DFT results

According to Stillinger-Weber (force field), Hg4STe3 (space group P3m1) has a mean atomic volume of 31.3 Å^3/atom.

At the PBEsol level, Li2TaNbO6 (space group R3) shows a mean atomic volume of 10.5 Å^3/atom.

According to HSE06, S2SeTeZn4 (space group I-4) (+1% biaxial strain in the (100) plane) has a calculated smallest direct gap of 2.545 eV.

At the PBEsol level, C2SeSnTi4 (space group P-6m2) shows a lowest zone-center optical phonon frequency (negative if imaginary) of 81.33 cm⁻¹, a ρ_ph(300 K) in the ab plane of 18.88 μΩ·cm, a λ of 0.261 and an average distance an electron travels between collisions at room temperature of 8.134 nm.

At the LDA level, NTaZr (space group P4/nmm) shows a mean atomic volume of 14.1 Å^3/atom.

At the r²SCAN+D3(BJ) level, Cl2V (space group C2/m) (+3% shear strain between [010] and [001]) shows a ⟨d_NN⟩ of 2.472 angstrom, a minimum first-shell coordination distance d_min of Cl of 2.472 angstrom and a maximum distance from Cl to its first-shell neighbors of 2.480 angstrom.

According to PBEsol, Si2TaW2Zr (space group Fmm2) has a room-temperature resistivity of 48.5 μΩ·cm.

According to HSE06, CSiTi2 (space group P63/mmc) (+1.5% biaxial strain in the (0001) plane) has a strain energy E_s of 6.680 meV/atom and a ⟨σ_∥⟩ (tension positive) of 5.349 GPa.

According to r²SCAN-L, Fe5Al2 (space group R-3m) (remark: doubtful: it includes the strain energy of another functional's geometry) has a formation energy of -0.23 eV atom⁻¹.

According to r2SCAN, AlGa4N4Sb (space group R3m) has a calculated density of 5.603 g/cc, a ⟨d_NN⟩ of 2.016 angstrom, an a of 3.152 angstrom, a c lattice constant of 49.97 angstrom and a mean distance between the antimony site and the 4 closest atoms of 3.050 angstrom.

At the r2SCAN level, As2CaCr2 (space group P-3m1) (remark: not the ground state) shows a mean atomic volume of 21.6 Å^3/atom.

At the PET-OMat-S (machine-learned potential) level, Al2CoY (space group Cmcm) (+1.5% uniaxial strain along [100]) (remark: without LO-TO splitting) shows a top zone-centre optical mode of 336 cm⁻¹.

According to HSE06, Ag2S3Sc2Se (space group C2) has a calculated band-gap energy of 2.71 eV.

According to PBEsol, Sr2Li2MgO2Se2 (space group I4/mmm) has a lowest zone-center optical phonon frequency (negative if imaginary) of 94.76 cm⁻¹, a relative permittivity ε_r (electronic contribution, averaged over directions) of 4.849, a long-wavelength index of refraction (isotropic average) of 2.202 and a birefringence Δn (n_e − n_o) of 0.068.

At the PBEsol level, O8Si3Sn (space group P1) shows a calculated density of 2.620 g/cc, a ⟨d_NN⟩ of 1.650 angstrom, an a of 5.063 angstrom, a unit-cell edge length b of 6.713 angstrom, a c lattice constant of 7.061 angstrom and an average distance from Sn to its 4 nearest neighbors of 1.930 angstrom.

At the r2SCAN level, Cs2BaCd2Se4 (space group C2/m) (+2.4% uniaxial strain along [100]) shows a lowest zone-center optical phonon frequency (negative if imaginary) of 34.03 cm⁻¹, a relative permittivity ε_r (electronic contribution, averaged over directions) of 4.482 and a long-wavelength index of refraction (isotropic average) of 2.117.

According to PET-OMat-S (machine-learned potential), BaPtZn (space group P63/mmc) has a modulus of rigidity (Hill average) of 15.39 GPa, a Hill Young's modulus E_H of 41.87 GPa, a C11 of 80.38 GPa, a C12 of 58.03 GPa, a C13 of 34.08 GPa and a C33 of 56.51 GPa.

At the rSCAN level, MoIrPt (space group I4mm) shows an average DOS within approximately ±0.2 eV of the Fermi level of 0.719 states/eV per atom and a Fermi velocity averaged over the Fermi surface of 5.231 10⁵ m/s.

According to PBEsol, Br4HgIn2Pb (space group C2/m) has a v_t (polycrystal) of 1.128 km/s and a θ_D^el of 119.5 K.

According to PET-OMat-S (machine-learned potential), Rh (space group P63/mmc) (+2% biaxial strain in the (0001) plane) has a strain energy E_s of 15.15 meV/atom and a ⟨σ_∥⟩ (tension positive) of 8.278 GPa.

According to PBEsol+SOC, Ag2Sn3 (space group P-3m1) has a calculated band-gap energy of 0.00 eV.

At the HSE06 level, PbSSeSn (space group R3m) (+2.4% biaxial strain in the (0001) plane, other dimensions held) (remark: doubtful: the cells may differ in a second way, such as a distortion that only some of them made, so their differences needn't come from the stated change) shows a calculated band-gap energy of 0.66 eV.

At the rev-vdW-DF2 level, Pt3WZn2 (space group P4/mmm) shows a mean atomic volume of 14.8 Å^3/atom.

According to HSE06, CdF4Rb2 (space group I4/mmm) has a calculated band-gap energy of 5.88 eV.

According to r2SCAN, MoN2 (space group P63/mmc) (+2.4% uniaxial strain along [11-20]) has a lowest zone-center optical phonon frequency (negative if imaginary) of 157.8 cm⁻¹, a mean phonon thermal conductivity κ_ph at a temperature of 300 K of 112.1 W/m-K, a κ_L perpendicular to c at room temperature of 111.0 W/m-K, a κ_ph ∥ c at room temperature of 114.3 W/m-K and a mean phonon thermal conductivity κ_ph at room temperature, excluding phonon-isotope scattering of 152.2 W/m-K.

At the vdW-DF-cx level, hexagonal Si2Y (+2.4% shear strain between [0001] and [1-100]) shows a lowest zone-center optical phonon frequency (negative if imaginary) of 126.0 cm⁻¹.

According to r2SCAN, BeTe (space group P42/mnm) (at 4 GPa) has a volumetric strain of -6.307 %.

According to PET-OMat-S (machine-learned potential), Ta3NbCr8 (space group P-4m2) has a modulus of rigidity (Hill average) of 70.89 GPa, a Hill Young's modulus E_H of 193.2 GPa, a highest Γ-point phonon frequency of the simulation cell of 400.8 cm⁻¹, a formation energy referenced to the Fd-3m phases of TaCr2 and NbCr2 of -0.858 meV/atom, a ν_VRH of 0.363 and an aggregate compressional wave velocity V_P of 5.602 km/s.

According to PBEsol, HfO3Zn (space group R3c) (on the lattice of ZnGeO3) has a static relative permittivity of 13.9.

According to PET-OMat-S (machine-learned potential), Mg2Os2P (space group P4/mbm) (remark: without LO-TO splitting) has a top zone-centre optical mode of 418 cm⁻¹.

According to PET-OMAD-S (machine-learned potential), Al3N8Sc5 (space group Immm) has a modulus of rigidity (Hill average) of 161.6 GPa, a Hill Young's modulus E_H of 387.1 GPa, a ν_VRH of 0.198, an aggregate compressional wave velocity V_P of 10.05 km/s, a v_t (polycrystal) of 6.168 km/s and a θ_D^el of 934.3 K.

According to MACE-MPA-0+D3(BJ) (machine-learned potential), CuNbO3 (space group C2/m) (-2% biaxial strain in the (001) plane) (remark: without LO-TO splitting) has a top zone-centre optical mode of 866 cm⁻¹.